First-principles data

gas-phase dissociation TiMeF2 → TiMeF + F / CCSD(T)//ωB97X-D3(BJ) (remark: not checked against measurements) / bond dissociation energy at 0 K: 6.61 eV
ILa (P6_3/mmc), r2SCAN structure / LAK (remark: the structure isn't fully relaxed; without dispersion, so weakly bound layers or chains may lie too far apart) / ballistic conductance per area (across the (0001) plane): 0.109 ×10¹⁵ S/m² / ballistic conductance per area (across the (10-10) plane): 0.239 ×10¹⁵ S/m² / ballistic conductance per area (across the (11-20) plane): 0.243 ×10¹⁵ S/m² / ballistic conductance per area (across the (10-11) plane): 0.229 ×10¹⁵ S/m²
an adlayer of CH3O on Si-terminated CoSi2(111), 1.12 nm² cell / RPBE//rev-vdW-DF2 (remark: not checked against measurements; lies above a mixture of thinner and denser layers in rev-vdW-DF2) / mean formation energy per adsorbate (3.6 per nm², against CH4(g), H2O(g) and H2(g)): 0.86 eV / mean formation energy per adsorbate (5.4 per nm², against CH4(g), H2O(g) and H2(g)): 0.85 eV
aqueous-phase reaction of H2O2 with the tin silicate model cluster Sn(OH)3–OSi(OH)3 that breaks the Sn–O bond but preserves the O–O bond, 3 further explicit waters, etchant at 1 mol/L, a path on which the metal first binds the new group / ωB97M-V/C-PCM//B3LYP-D4 (remark: this method missed its lab check; the metal has fewer neighbors than in many solids, so may react far more easily than its film; the metal may hold too few waters; ωB97M-V's barriers on metals are below measured ones; forms with a further bridge, which can be much lower, were left out) / Gibbs energy barrier at 25 °C (largest rise from the reactants or any minimum reached first): 50.9 kJ/mol / log10 of the Eyring rate per bond in s⁻¹ (25 °C, 1 mol/L of etchant): 3.9
Si2Ti (Fddd), Ag diffusing interstitially, axes a < b < c / PBEsol on r²SCAN geometries (remark: not checked against measurements) / migration barrier (along [110]): 0.51 eV / migration barrier (in all three dimensions): 0.67 eV / solution energy at the highest saddle (against bulk Ag): 4.78 eV
In11Sr3 (Immm), r2SCAN structure, axes a < b < c / r²SCAN+SOC / ballistic conductance per area (across the (111) plane): 0.354 ×10¹⁵ S/m²
thermal ALD of CuAl2 on Al-terminated θ-CuAl2(001) from [Cu(Me-amd)]2, then Al(CH3CH(CH2)CH3)3, doses: 10 Pa for 2 s then 100 Pa for 10 s, with 5 s purges, Me-amd: N,N'-dimethylacetamidinate / a mean-field microkinetic model on r²SCAN+rVV10//rev-vdW-DF2 (worse than guessing on published processes) (remark: this model missed its lab check; growth from the precursor alone may be false; the precursor already loosens a ligand as it lands; the model has no sink for the precursor's carbon, so any that stays limits growth; saturation is unsure, as dense layers rebuild the surface; no growth of CuAl2, with solid AlN favoured; that may be false, as this functional puts deposition too far uphill; the co-reactant alone keeps depositing its own metal; not yet steady) / net Al growth per cycle (200 °C): 0.00 atoms/nm² / net Cu growth per cycle (200 °C): 0.0088 atoms/nm²
gas-phase reaction Zr(NEt2)(OMe)3 → Zr(NEt2)(OMe)2 + OMe / a collision-limit estimate on ωB97M-V//PBE0-D3(BJ) (remark: not checked against measurements) / log10 of an upper bound on the high-pressure rate constant in s⁻¹ (200 °C): -32.2 / log10 of an upper bound on the high-pressure rate constant in s⁻¹ (300 °C): -23.2 / log10 of an upper bound on the high-pressure rate constant in s⁻¹ (400 °C): -16.8
amorphous carbon-doped silicon oxide (SiCOH) with a methyl/Si molar ratio of unity (represented by Si22C22O33H66), one HCl molecule, at one cell's bottleneck, centred 1.96 Å from the nearest atom of the undisturbed glass, closest contact H to O 1.68 Å / r²SCAN on r²SCAN+rVV10 geometries (remark: not checked against measurements; the glass is a bond-switching model; one of the path's saddles is unconfirmed, so the barrier may be too low; a lower path may be missing) / barrier to permeation (highest point of the easiest path through the glass, relative to the free gas): 0.26 eV / barrier to diffusion (highest point of the easiest path through the glass, relative to the lowest site): 0.48 eV
Ge-Si bond breaking by HF2⁻(aq) in SiGe modeled as a Ge(SiH3)(OH)2-SiH3 cluster, 2 further explicit waters, etchant at 1 mol/L, an alternative to the lowest path found, associative path / LC-ωPBE-D3(BJ)/SMD//B3LYP-D4 (remark: this method missed its lab check; ωB97M-V's barriers for Ge and SiGe are far above those from measured etch rates) / Gibbs energy barrier at 25 °C (largest rise from the reactants or any minimum reached first): 147.0 kJ/mol
W adatom on free-standing N-doped monovacancy graphene, with the 3 atoms around the C vacancy replaced by N, at the transition state for passing through / r²SCAN+rVV10 / deformation energy of the sheet: 3.79 eV
gaseous GaMe2(NMe2), name: (dimethylamido)dimethylgallium / r²SCAN-D4//ωB97X-D3(BJ) (remark: not checked against measurements; the ion is at best metastable) / adiabatic electron affinity: -0.07 eV / anion vertical detachment energy: 0.67 eV
2H-MoSe2, N in an interstitial position (N_i) / DD-RSH-CAM (remark: a lower state may be missing; this method missed its lab check on levels) / emission width at 300 K (electron capture at charge 0): 0.21 eV
vacuum-separated ZrO2 (100) slab containing 6 cation layers and constructed from the monoclinic structure (space group P21/c), with 1 HF taken up on each face per 28 Å² cell / r²SCAN+rVV10 (remark: not checked against measurements; sensitive to the arrangement of H; the k-mesh can miss a band edge) / electron affinity (from the bulk band edge, mean of both faces): 4.08 eV
unsupported (111) thin film of fluorite-structured CeO2 (Fm-3m) with 6 cation layers, bare / LDA on r²SCAN+rVV10 geometries (remark: not checked against measurements) / surface energy (mean of both faces): 1.02 J/m² / energy relative to the bulk cubic (fluorite, Fm-3m) phase: 270.4 meV per cation / magnitude of the difference between its faces' vacuum levels: 0.00 eV
polar orthorhombic (Pca21) Hf0.5Zr0.5O2 with Si on 6.25% of the cation sites, (001) film at -3% biaxial strain, one quasi-random Hf15Zr15Si2O64 cell, single domain, axis 1 the long one and 3 along the polarization as counted from fluorite / LDA (remark: not checked against measurements) / elastic constant C11: 470 GPa / elastic constant C22: 384 GPa / elastic constant C33: 384 GPa / elastic constant C23: 164 GPa / elastic constant C13: 152 GPa / elastic constant C12: 221 GPa
gas-phase reaction CH3CCC(CH3)O → CH3C(O)CCCH2 + H / r²SCAN+rVV10//PBE0-D3(BJ) (remark: not checked against measurements) / reaction enthalpy at 298 K: 345.7 kJ/mol
amorphous InGaZnO4 (cooled at 3 K/ps), Zn atom (bonded to 4 O; 3.95 Å from the defect) at an O vacancy holding one H (charge +1; as H on metal; the missing O was bonded to 2 Ga and 2 Zn; nearest metals Zn at 1.6 Å, Zn at 2.2 Å, Ga at 2.3 Å, Ga at 2.6 Å and Ga at 3.5 Å) / r2SCAN (remark: such values missed their lab check; a learned potential made the glass) / quadrupole coupling C_Q of ⁶⁷Zn: -13.7 MHz / field-gradient asymmetry η: 0.77
the Σ3 (111)[1-10] symmetric tilt grain boundary in CsCl-type RuAl / r2SCAN / radius of the largest interstitial hole, to the nearest nucleus: 2.08 Å
aqueous [SnF3(OH)2(H2O)]⁻, octahedral, singlet / B3LYP-D4/C-PCM with no outer waters / O-H bond length of the most positive H: 0.973 Å / zero-point energy: 145.6 kJ/mol / coordination number of Sn: 6
an SnS-type monolayer of SnS, at +2% strain along the zigzag axis with the other axis held, uniform polarization reversal at fixed lattice, s is the path length over all atoms / r²SCAN+rVV10 (remark: not checked against measurements) / polar displacement of the metals along the armchair axis at s = 0.15 Å: 0.34 Å / polar displacement of the metals along the armchair axis at s = 0.31 Å: 0.24 Å / polar displacement of the metals along the armchair axis at s = 0.49 Å: 0.11 Å / polar displacement of the metals along the armchair axis at s = 0.62 Å: 0.04 Å / polar displacement of the metals along the armchair axis at s = 0.79 Å: 0.00 Å
vacuum-separated HfO2 (-101) slab containing 8 cation layers and constructed from the monoclinic structure (space group P21/c), with 5 H2O taken up on each face per 35 Å² cell / r²SCAN+rVV10 (remark: not checked against measurements; some molecules are loosely bound and turn easily; sensitive to the arrangement of H) / mean bond length of O bound to 3 cations (at the face with the lower vacuum level): 2.09 Å / mean Bader charge of O bound to 3 cations (at the face with the lower vacuum level): -1.30 e / mean bond length of OH bound to 1 cation (at the face with the lower vacuum level): 2.21 Å / mean Bader charge of OH bound to 1 cation (at the face with the lower vacuum level): -0.70 e / mean bond length of OH bound to 2 cations (at the face with the lower vacuum level): 2.24 Å / mean Bader charge of OH bound to 2 cations (at the face with the lower vacuum level): -0.70 e
solid Ru(C5Me5)2, molecular crystal, space group Cmce, 2 formula units per primitive cell, hypothetical packing copied from the Fe analogue / rev-vdW-DF2 / density: 1.398 g/cm³ / shortest lattice constant: 10.164 Å / middle lattice constant: 11.521 Å / longest lattice constant: 15.078 Å / lowest optical phonon wavenumber at Γ: 21 cm-1
pristine TiN(100) compared to amorphous Si3N4 bearing NH2 (4.3 nm⁻²) and NH (4.3 nm⁻²), initial uptake of (benzene)(1,3-cyclohexadiene)ruthenium after the inhibitor bis(dimethylamino)dimethylsilane (100 Pa; a full layer wherever it stays), precursor at 10 Pa / transition-state theory on r²SCAN+rVV10 (no better than guessing on published processes) (remark: this method missed its lab check on sticking probabilities; first steps on ideal surfaces, not a film's selectivity; one patch of a glass that a learned potential made; the limits are for a further step that takes 1 s or no time; the slab has a lower form; this approach missed its lab check on selectivity; uptake on Si3N4 may be too low; uptake on TiN(100) is rough) / lower limit of log10 of the uptake rate on TiN(100) over that on Si3N4 (150 °C): -1.8 / lower limit of log10 of the uptake rate on TiN(100) over that on Si3N4 (250 °C): -1.5 / lower limit of log10 of the uptake rate on TiN(100) over that on Si3N4 (350 °C): 12.2 / upper limit of log10 of the uptake rate on TiN(100) over that on Si3N4 (150 °C): 2.9 / upper limit of log10 of the uptake rate on TiN(100) over that on Si3N4 (250 °C): 5.0 / upper limit of log10 of the uptake rate on TiN(100) over that on Si3N4 (350 °C): 19.8